Formula	Space group	Case	Functional	Remark	Result
Pt3Cu	R-3m	(11-20) face, 4.1 Å film	optPBE-vdW	doubtful: it includes the strain energy of another functional's geometry	surface formation energy 2.0 J m⁻²
HfSn3O8	P2	neutral O vacancy defect (site 1 of 4), 24-atom cell	GGA-PBEsol	-	computed width of the largest electronic gap close to EF 1.688 eV; computed energy of the lowest unoccupied state relative to the highest occupied state 1.688 eV
MnFe3PdNi	Pm	Co dopant on a Pd site, 1 in 6	r2SCAN meta-GGA	-	substitutional energy 0.3 eV
MgLa2Zn	P4/mmm	-	MACE-MPA-0 (machine-learned potential)	-	formation energy per atom -0.2 eV/atom
Cs2CaZn2Se2S2	C2/m	-	PBE0	-	computed VBM–CBM gap 3.7 eV
Ca6TaO8	Fm-3m	-	r2SCAN meta-GGA	-	formation energy per atom -3.1 eV/atom
Nb4WSe10	Cm	neutral Nb vacancy defect (site 4 of 4), 45-atom cell	SCAN+rVV10	-	density of states within about 0.4 eV of the Fermi energy 0.574 states/eV per atom
Te2O2SeS	Pm	-	HSE06+D3	-	enthalpy of mixing ΔH_mix from the P21/m end members TeOSe and TeOS 2.609 meV per atom
ZrIrSn	P-62c	In dopant on a Sn site, 1 in 12	GGA-PBEsol	-	density of states within about 0.4 eV of the Fermi energy 0.387 states/eV per atom
Sc4Te3S9	Cm	-	r2SCAN+D3(BJ)	-	formation energy per atom -1.2 eV/atom
Ni3Cu3Al2	P3m1	Sn dopant on an Al site (next to 6 Al and 6 Cu), 25% Sn	DFT-LDA	-	density of states within about 0.4 eV of the Fermi energy 0.854 states/eV per atom; electron spin polarization in an energy window around EF -32.49 %; net spin magnetisation per cell 2.275 μB; largest local spin magnetic moment μ_spin 0.568 μB
FrTl2In	P21/m	-	SG4	-	density of states within about 0.4 eV of the Fermi energy 0.494 states/eV per atom
Cd2HgTe3	Imm2	-	HSE06 hybrid DFT	-	computed VBM–CBM gap 0.9 eV
Cs2Fe4Sb3P	Amm2	-	HSE06 hybrid DFT	doubtful: it includes the strain energy of another functional's geometry	enthalpy of mixing ΔH_mix from the I4/mmm end members CsFe2P2 and CsFe2Sb2 50.10 meV per atom
TaCo2	Fd-3m	Mn dopant on a Ta site, 25% Mn	HSE06 hybrid DFT	-	density of states within about 0.4 eV of the Fermi energy 0.451 states/eV per atom; electron spin polarization in an energy window around EF -1.76 %; net spin magnetisation per cell 20.83 μB; largest local spin magnetic moment μ_spin 4.211 μB
Mn2CuAs2O8	P-1	neutral O vacancy defect (site 4 of 4), 26-atom cell	GGA-PBEsol	-	net spin magnetisation per cell 18 μB; largest local spin magnetic moment μ_spin 4.001 μB